Compound  Space group  System  Method  Remark  Result
Rb2MgMnF6  Fm-3m  Au substituting for Mg, 1 in 4  PBEsol+DMFT  -  largest lasting moment of a d shell in the paramagnet 4.923 μB; largest instantaneous moment of a d shell 4.930 μB
triclinic As2 P1 Te3 Y6  P1̄  neutral P antisite on the As site (P_As), periodic cell with 36 atoms  r²SCAN  -  density of states within about 0.4 eV of the Fermi level 0.343 states/eV per atom
orthorhombic Al3 Cu2 Ni1 Sc1 Y2  Amm2  Au-on-Cu substitution (Au_Cu), 1 out of 8  HSE  -  substitution energy -1.29 eV
orthorhombic Ca1 Cl1 Cs2 I3  Immm  -  HSE  -  computed band gap 5.08 eV
(100) tetragonal Cu1 F3 Tl1 surface  I4/mcm  11.9 Å thin film  DFT-LDA  doubtful: it includes the strain energy of another functional's geometry  surface energy 0.44 J/m²
tetragonal Mg1 N1 Ni1 Rh2  P4/mmm  neutral vacancy on the Mg sublattice (V_Mg), periodic cell with 30 atoms  SOGGA11  -  density of states within about 0.4 eV of the Fermi level 0.832 states/eV per atom
orthorhombic Ir1 O1 Y3  Cmcm  -  GGA-PBEsol  -  lowest optical phonon at the zone centre (negative if imaginary) 68.25 cm⁻¹
monoclinic P4 Rh7 Sc3  C2/m  neutral vacancy on the Rh sublattice (V_Rh) (site 2 of 4), periodic cell with 28 atoms  r²SCAN  doubtful: the average over energy may be far from the value at the Fermi level itself, and can even change the other way  density of states within about 0.4 eV of the Fermi level 0.511 states/eV per atom
tetragonal Ni3 O4  I4₁/amd  N-on-O substitution (N_O), 1 out of 16  optPBE-vdW  doubtful: the run may have ended in a false, metastable or unconverged electronic or spin state  density of states within about 0.4 eV of the Fermi level 0.613 states/eV per atom; net spin moment of the cell 0.016 μB; largest spin moment on one atom 0.149 μB
A15 V₃Co  -  Al-on-vanadium substitution (Al_V), 1 out of 24  HSE  -  substitution energy -0.20 eV
rhombohedral Pd1 Sr2 Zn1  R3m  neutral Zn antisite on the Pd site (Zn_Pd), 28-atom cell, μi = μi(pure element)  r2SCAN+D3(BJ)-ATM  -  defect formation energy 1.13 eV
Rb2TcCl2Br4  I4/mmm  (101) surface, 17.5 Å film  TASK  -  work function 5.21 eV
(001) orthorhombic Au1 Pd2 Zr2 surface  Cmcm  9.7 Å thin film  r2SCAN+D3(BJ)-ATM+SOC  -  density of states within about 0.2 eV of the Fermi level 0.687 states/eV per atom
(010) rhombohedral Pb5 S3 Te2 surface  R3̄m  8.7 Å thin film  r²SCAN  -  electron affinity 3.36 eV
Hf3TiSe8  P-3m1  neutral Hf vacancy (site 2 of 2), 36-atom cell, from the pure elements  r2SCAN+D3(BJ)  -  defect formation energy 8.16 eV
monoclinic Al1 Cu1 S1 Te1  Cc  -  GGA-PBEsol  -  mean electron mass 0.15 electron masses